Calculated properties

[PBEsol] (11-20) HfZr3N4 surface (P-6m2, No. 187), 4.7 Å film: mean distance to the nearest neighbour = 2.107 Å, distance between the film's outermost nuclei = 3.011 Å, shortest distance between two atoms = 2.045 Å
[PBE+D3(BJ)] Sb2Se2Te (R3m, No. 160), 2D form, 3 layers: mean distance to the nearest neighbour = 2.909 Å, height between the outermost atoms = 26.15 Å, mean spacing of the layers = 9.598 Å
[PBE] (11-20) CdZn2Te3 surface (P3m1, No. 156), 4.5 Å film: mean distance to the nearest neighbour = 2.634 Å, distance between the film's outermost nuclei = 2.996 Å, shortest distance between two atoms = 2.594 Å
[PBE] (0 1 0) ScInS3 surface (Cm, No. 8), 3.8 Å film: mean distance to the nearest neighbour = 2.434 Å, distance between the film's outermost nuclei = 3.104 Å, shortest distance between two atoms = 2.356 Å
[PBE] (1 1 0) KTl2Bi surface (Fm-3m, No. 225), 11.5 Å film: mean distance to the nearest neighbour = 3.427 Å, distance between the film's outermost nuclei = 9.536 Å, shortest distance between two atoms = 3.314 Å
[PBE+D3(BJ)] NbSn2Se6 (C2/m, No. 12), 2D form, 1 layer: mean distance to the nearest neighbour = 2.647 Å, height between the outermost atoms = 3.280 Å, lattice constant a = 3.682 Å, lattice constant b = 20.19 Å
[r2SCAN] WMo2 (I4/mmm), (110) surface, 11.1 Å film: mean distance to the nearest neighbour = 2.665 Å, distance between the film's outermost nuclei = 8.778 Å, shortest distance between two atoms = 2.633 Å
[PBE] Cs2AgF4 (I4/mmm), (001) surface, 14.8 Å film: mean distance to the nearest neighbour = 2.473 Å, distance between the film's outermost nuclei = 11.80 Å, shortest distance between two atoms = 2.185 Å
[PBE] (1 0 0) LaPd2Ge2 surface (I4/mmm, No. 139), 6.6 Å film: mean distance to the nearest neighbour = 2.639 Å, distance between the film's outermost nuclei = 4.676 Å, shortest distance between two atoms = 2.459 Å
[PBEsol] PdNiGe2 (P21/m), (010) surface, 5.2 Å film: mean distance to the nearest neighbour = 2.339 Å, distance between the film's outermost nuclei = 3.419 Å, shortest distance between two atoms = 2.277 Å
[PBE] (11-20) Cd5S3Se2 surface (R3m, No. 160), 4.3 Å film: mean distance to the nearest neighbour = 2.512 Å, distance between the film's outermost nuclei = 2.765 Å, shortest distance between two atoms = 2.481 Å
[PBEsol] (0 1 0) GeSi2N4 surface (P21/m, No. 11), 5.9 Å film: mean distance to the nearest neighbour = 1.699 Å, distance between the film's outermost nuclei = 4.980 Å, shortest distance between two atoms = 1.619 Å
[PBEsol] VTiCN (R3m), (11-20) surface, 4.4 Å film: mean distance to the nearest neighbour = 1.988 Å, distance between the film's outermost nuclei = 3.061 Å, shortest distance between two atoms = 1.929 Å
[r²SCAN+D3(BJ)] PtSSe (P21/m, No. 11), 2D form, 2 layers: mean distance to the nearest neighbour = 2.424 Å, height between the outermost atoms = 7.975 Å, mean spacing of the layers = 5.330 Å
[PBEsol] (1 1 0) FeCu surface (P4/mmm, No. 123), 8.7 Å film: mean distance to the nearest neighbour = 2.438 Å, distance between the film's outermost nuclei = 6.931 Å, shortest distance between two atoms = 2.403 Å
[PBE] Sc3Al2N5 (Immm), (010) surface, 4.4 Å film: mean distance to the nearest neighbour = 2.090 Å, distance between the film's outermost nuclei = 2.362 Å, shortest distance between two atoms = 2.021 Å
[PBE] (1 0 0) Ni3Fe surface (I4/mmm, No. 139), 7.1 Å film: mean distance to the nearest neighbour = 2.446 Å, distance between the film's outermost nuclei = 5.220 Å, shortest distance between two atoms = 2.438 Å
[PBEsol] (11-20) MgHgSeTe surface (P3m1, No. 156), 6.7 Å film: mean distance to the nearest neighbour = 2.610 Å, distance between the film's outermost nuclei = 4.928 Å, shortest distance between two atoms = 2.516 Å
[PBEsol] (0 1 0) Ga3Al2P4As surface (Cm, No. 8), 7.8 Å film: mean distance to the nearest neighbour = 2.343 Å, distance between the film's outermost nuclei = 6.460 Å, shortest distance between two atoms = 2.318 Å
[LDA] InGaSb2 (Pmn21), (100) surface, 6.6 Å film: mean distance to the nearest neighbour = 2.662 Å, distance between the film's outermost nuclei = 5.057 Å, shortest distance between two atoms = 2.594 Å
[PBEsol] CuCrS2 (R3m), (11-20) surface, 3.5 Å film: mean distance to the nearest neighbour = 2.218 Å, distance between the film's outermost nuclei = 2.148 Å, shortest distance between two atoms = 2.205 Å
[r2SCAN] (1 1 0) AgY surface (Pm-3m, No. 221), 7.6 Å film: mean distance to the nearest neighbour = 3.058 Å, distance between the film's outermost nuclei = 5.089 Å, shortest distance between two atoms = 2.991 Å
[PBE] PdSi (palladium monosilicide) (P4/nmm, No. 129), (0 0 1) face, 20.1 Å film: mean distance to the nearest neighbour = 2.466 Å, distance between the film's outermost nuclei = 18.28 Å, shortest distance between two atoms = 2.384 Å
[PBE] (1 0 0) orthorhombic calcium manganate surface, 10.7 Å film (remark: not the ground state): mean distance to the nearest neighbour = 1.933 Å, distance between the film's outermost nuclei = 10.01 Å, shortest distance between two atoms = 1.728 Å
[r2SCAN] Mo2CSi (Pmn21), (100) surface, 7.5 Å film: mean distance to the nearest neighbour = 2.123 Å, distance between the film's outermost nuclei = 6.172 Å, shortest distance between two atoms = 1.916 Å
[PBEsol] WP2 (C2/m), (100) surface, 11.1 Å film: mean distance to the nearest neighbour = 2.404 Å, distance between the film's outermost nuclei = 9.410 Å, shortest distance between two atoms = 2.235 Å
[PBE] hexagonal LiZnSb (P63mc), (10-10) surface, 11.6 Å film: mean distance to the nearest neighbour = 2.657 Å, distance between the film's outermost nuclei = 10.57 Å, shortest distance between two atoms = 2.524 Å
[PBE] (10-11) trigonal GST124 surface, 3.7 Å film: mean distance to the nearest neighbour = 2.916 Å, distance between the film's outermost nuclei = 3.953 Å, shortest distance between two atoms = 2.875 Å
[PBE] (0 0 1) B20 cobalt monogermanide surface (P213, No. 198), 7.0 Å film: mean distance to the nearest neighbour = 2.358 Å, distance between the film's outermost nuclei = 5.507 Å, shortest distance between two atoms = 2.325 Å
[PBEsol] Cu2Sb-type MnAlGe (P4/nmm), (100) surface, 7.7 Å film: mean distance to the nearest neighbour = 2.479 Å, distance between the film's outermost nuclei = 6.099 Å, shortest distance between two atoms = 2.442 Å
[PBEsol] WGeSi, thin (100)-oriented layer, about 8 Å thick, with C for the outermost Ge: mean distance to the nearest neighbour = 2.378 Å, height between the outermost atoms = 6.569 Å, distance from a replaced site to the nearest atom of the rest of the film = 2.051 Å
[PBE] (0 1 0) WVO4 surface (Cmmm, No. 65), 13.7 Å film: mean distance to the nearest neighbour = 1.949 Å, distance between the film's outermost nuclei = 13.20 Å, shortest distance between two atoms = 1.848 Å